HSE gives Mg3CrV2F12 in P-1 a computed bandgap of 3.80 eV.

ensemble Monte Carlo (on r²SCAN's valleys corrected by HSE06) gives Bi2CaO6 in P-31m (bands: hse06, direction: fastest, kelvin: 300, field: 300, length: 50) an electron peak velocity v_peak of 1.78 10⁷ cm/s, an electric field to reach 90% of the maximum electron drift velocity of 290 kV/cm, a v_drift (electrons, F = 300 kV/cm) of 1.63 10⁷ cm/s, an average electron energy at 300 kV/cm of 0.143 eV, an average electron transit velocity for the first 50 nm traveled in a 300 kV/cm field of 1.59 10⁷ cm/s and a Monte Carlo electron mobility along the field of 160 cm² V⁻¹ s⁻¹.

r²SCAN+U predicts that HfFeBiPbO6 in R3 has a magnetic moment of 0.00 μB per atom.

GGA-PBEsol gives the (110) surface plane of Al20Ga4Fe7 in Pm-3 (no spin) (remark: may be polar) a surface energy per unit area of 1.74 J/m².

r²SCAN gives Ni4Fe5Si18 in I4/mmm a shear modulus G of 67 GPa and an E-modulus of 179 GPa.

DD-r²SCANH with spin-orbit coupling predicts that Sn2BaLi2Te4 in R-3m has a computed bandgap of 1.67 eV.

Boltzmann equation in PET-MAD, on a structure that the potential relaxed and DFT didn't predicts that ThCuTlTe3 in Cmcm (temperature: 300) has a Tr(κL)/3 at 300 K (BTE, ML interatomic potential) of 0.82 W/m-K, a lattice contribution to the thermal conductivity at 300 K, maximum over all directions (Boltzmann transport, machine-learnt potential) of 1.20 W/m-K, a lattice contribution to the thermal conductivity at 300 K, minimized over direction (Boltzmann equation, ML interatomic potential) of 0.33 W/m-K, a κL anisotropy (max/min) at 300 K from the phonon BTE with an ML potential of 3.63, a mean lattice contribution to the thermal conductivity at 300 K with all elements monoisotopic (Boltzmann equation, machine-learnt potential) of 0.83 W/m-K and an average phonon broadening relative to mode frequency at 300 K from the BTE with a machine-learning force field of 3.07 %.

r²SCAN+rVV10 predicts that AlSeBr in P63mc has an E_f of -1.12 eV atom⁻¹.

r²SCAN predicts that Al5GaTiSc in P4/mmm has a D_calc of 3.82 g/cm3, a formation energy with respect to competing phases of 13 meV per atom, a cohesive energy of 4.14 eV atom⁻¹ and an electronic density of states at the Fermi level N(EF) of 0.35 per eV per atom.

r²SCAN gives Pd2ScSi in Cmcm an E_f of -0.94 eV atom⁻¹.

r²SCAN gives Sn2Bi2Se5 in P-3m1 a bulk modulus B of 27 GPa.

r²SCANh predicts that wurtsalt ZrZnN2 in P3m1 has a magnetic moment of 0.00 μB per atom.